DFT results

Calculations on a P atom occupying an O lattice site (site 4 of 4) in YScTa2O8 (yttrium scandium tantalum oxide) (space group C2) (1 of 16 replaced) with MACE-MPA-0+D3(BJ) (machine-learned potential) yield a substitution energy E_sub of 7.18 eV. Calculations on a Si atom occupying a Ga lattice site (site 1 of 3) in Sc2In3Ga3N8 (scandium indium gallium nitride) (space group P3m1) (1 of 12 replaced) with PBEsol (remark: doubtful) yield a substitution energy E_sub of -0.64 eV. With PBEsol+D3, we obtain for a Si atom occupying an In lattice site in LiCd2InTe4 (lithium cadmium indium telluride) (space group I-42m) (1 of 4 replaced) (remark: doubtful) a substitution energy E_sub of 1.67 eV. With PBEsol, we obtain for Zr substituting for Nb in Sc2NbSi2 (space group P4/mbm) (1 in 6) a substitution energy E_sub of -0.20 eV. With r2SCAN, we obtain for a Ge atom occupying a Ga lattice site in intermetallic Zr6CuGa2 (space group P31m) (1 of 12 replaced) a substitution energy E_sub of -0.70 eV. With vdW-DF3-opt1, we obtain for an Al atom occupying a B lattice site in AlB2-type yttrium diboride (1 of 16 replaced) (remark: doubtful: it includes the strain energy of another functional's geometry) a substitution energy E_sub of 1.74 eV. With PET-OMat-S (machine-learned potential), we obtain for a K atom occupying a Sr lattice site in intermetallic SrCa2YPt (space group P2/m) (1 of 6 replaced) a substitution energy E_sub of 0.36 eV. With r2SCAN+D3(BJ), we obtain for an As atom occupying a S lattice site (next to 1 Hf and 2 Ta) in HfTa2Pt2S10 (hafnium tantalum platinum sulfide) (space group P-1) (1 of 20 replaced) a substitution energy E_sub of 1.81 eV.